DFT results

formula & symmetry & system & method & remark & largest lasting moment of a d shell in the paramagnet [μB] & largest instantaneous moment of a d shell [μB] \\
\hline
monoclinic Br2ClCr & C2/m & atomically thin sheet, 1L & PBEsol+DMFT & - & 3.116 & 3.287 \\
rhombohedral LaTi2Zn9 & R-3m & Zr substituting for Ti (Zr_Ti), 25% Zr substitution & PBEsol+DMFT & - & 1.102 & 1.975 \\
FeCo4Ga3 & P4/mmm & neutral Ga vacancy (8-fold site), 32-atom cell & PBEsol+DMFT & - & 2.588 & 2.798 \\
tetragonal FeGeHf & P4/nmm & neutral vacant Ge site (Va_Ge), simulation box of 24 atoms & PBEsol+DMFT & - & 1.051 & 2.040 \\
tetragonal CuInNi2 & I-4m2 & neutral vacant Ni site (Va_Ni) (site 2 of 2), simulation box of 32 atoms & PBEsol+DMFT & - & 0.168 & 0.979 \\
Mn3FeAl4 & P4/mmm & Os substituting for Fe, 1 in 4 & PBEsol+DMFT & - & 2.292 & 2.764 \\
8H-SZn & P63mc & vanadium substituting for Zn (site 2 of 4), on 1 of 24 sublattice sites & PBEsol+DMFT & - & 2.862 & 2.974 \\
monoclinic GeLa2NiO6 & C2/m & - & PBEsol+DMFT & not the ground state & 1.855 & 1.898 \\